Computed values

- Ba1 In3 Mg1 (I4̄m2): DFT (PBEsol) near-Fermi-level density of states (DOS, window half-width ≈ 0.4 eV) 0.331 states/eV per atom